formula; system; method; remark; calculated bandgap shift upon doping, measured between the host-like band edges [eV]
Fd-3m Si with [Ga_Si] = 1.5×10²¹ cm⁻³ (3.12% of lattice sites); regularly spaced neutral dopants, constrained to the pristine r2SCAN cell, no SO coupling; TASK on r2SCAN geometries; the same calculation in HSE06 missed its lab check; -0.108
In2O3:Ge (Ia-3, [Ge] = 9.5×10²⁰ cm⁻³, 3.12% of In sites); periodically repeated neutral dopants, site with 6 O neighbors and point symmetry -3, r2SCAN lattice constants of the pristine host, no SOC; HSE06 on r2SCAN geometries; "this method missed its lab check; another form is close in energy, and other methods may prefer it"; -0.188
P42/mnm phase of SnO2 in which cerium substitutes for 3.12% of the tin atoms (8.6×10²⁰ dopants per cm³); regularly spaced neutral dopants, constrained to the pristine r2SCAN cell, no SO coupling; HSE06 on r2SCAN geometries; this method missed its lab check; 0.188
Ti-doped InGaZnO4 (R3m, 11.1% of In sites substituted, 1.4×10²¹ cm⁻³); host crystal with unmixed Ga and Zn layers at its undoped r2SCAN lattice constants, regularly spaced neutral dopants, without spin-orbit effects; DFT (r2SCAN); "the same calculation in HSE06 missed its lab check; its carriers are neither clearly free nor bound"; 0.081